Calculated properties

| crystal | system | functional | remark | zone-folding-corrected conduction-band group velocity relative to the undoped band's, at the Fermi level that one electron per dopant would give | unfolded conduction-band spectral weight at the Fermi level expected for one electron per dopant [%] | Te contribution to the conduction band at the energy reached by filling it with one electron per dopant [%] | conduction-band character from the original atom on the dopant site before substitution, at the one-electron-per-dopant Fermi level [%] |
|---|---|---|---|---|---|---|---|
| tellurium-doped 4H-SiC (P6_3mc) with [Te_Si] = 3.8×10²⁰ cm⁻³ (0.781% of that sublattice) | neutral dopants periodically arranged on hexagonal sites (4 C neighbors, symmetry 3m), undoped lattice constants from r2SCAN, SOC omitted | TASK on r²SCAN geometries | not checked against measurements; another form is close in energy, and other methods may prefer it | 0.93 | 89 | 3.1 | 0.6 |